La2Ag2Zn15 (space group R-3m) | r2SCAN | net moment 0.0 μB/atom
Cu2MnTe2 (space group R-3m) | r2SCAN | net moment 0.0 μB/atom
Lu3SbO7 (space group Cmcm) | HSEsol | net moment 0.0 μB/atom
intermetallic Ir3Zn (space group P63/mmc) | r2SCAN | net moment 0.0 μB/atom
Ag2HgGeS4 (space group Pna21) | r2SCAN | net moment 0.0 μB/atom
intermetallic Mg7In2 (space group C2/m) | r2SCAN | net moment 0.0 μB/atom
GeSi7 (space group P-43m) | r2SCANh | net moment 0.0 μB/atom
magnesium nickel iridium oxide (Mg2NiIrO6) (space group P21/c) | r2SCAN | net moment 0.1 μB/atom
AgSb2S3Cl (space group P21/m) | r2SCAN | net moment 0.0 μB/atom
ZrGe2O6 (space group C2/c) | r2SCAN | net moment 0.0 μB/atom
YPd4Si2 (space group Pnma) | r2SCAN | net moment 0.0 μB/atom
yttrium aluminum germanide (YAl2Ge2) (space group P-3m1) | r2SCAN | net moment 0.0 μB/atom
intermetallic Ba3IrIn (space group Pnma) | r2SCAN | net moment 0.0 μB/atom
Cr2Nb3O12 (space group P21212) | r2SCAN | net moment 0.2 μB/atom
intermetallic Mg17AuAl11 (space group Cm) | r2SCAN | net moment 0.0 μB/atom
intermetallic Zr3Ni2Zn9 (space group Immm) | r2SCAN | net moment 0.0 μB/atom
scheelite-type yttrium arsenate (space group I41/a) | r2SCAN+rVV10 | net moment 0.0 μB/atom
CrBO3 (space group R-3c) | r2SCAN | net moment 0.0 μB/atom
mercury zinc sulfide (HgZn3S4) (space group Pmn21) | r2SCAN+rVV10 | net moment 0.0 μB/atom
Hg24Cd7RuSe32 (space group P1) | r2SCAN+rVV10 | net moment 0.0 μB/atom
YFeGa (space group Imma) | r2SCAN (remark: the magnetic order is undecided) | net moment 0.0 μB/atom
orthorhombic Sb2Se3 (space group Pnma) | r2SCAN+rVV10 | net moment 0.0 μB/atom
yttrium thorium nitride (Y2ThN) (space group Immm) | r2SCAN+rVV10 (remark: the magnetic order is undecided) | net moment 0.1 μB/atom
intermetallic AgGa (space group Pnma) | r2SCAN | net moment 0.0 μB/atom
GdDyC4 (space group Cmmm) | PBEsol (remark: 4f moments left out) | net moment 0.0 μB/atom
intermetallic Nd5Bi3 (space group P63/mcm) | r2SCAN (remark: 4f moments left out) | net moment 0.0 μB/atom
BiGe3Te6 (space group P-1) | r2SCAN+rVV10 | net moment 0.0 μB/atom
intermetallic RuPdAl2 (space group P4/mmm) | r2SCAN | net moment 0.0 μB/atom
Na2BaMnV2O8 (space group P-3) | r2SCAN+U (remark: the magnetic order is undecided) | net moment 0.4 μB/atom
barium hafnium zirconium oxide (Ba8HfZr7O24) (space group Pm-3m) | r2SCAN0 | net moment 0.0 μB/atom
strontium bismuth ruthenium oxide (Sr2BiRuO6) (space group C2/m) | r2SCAN+rVV10 | net moment 0.0 μB/atom
copper germanide (Cu7Ge) (space group Fm-3m) | LDA | net moment 0.0 μB/atom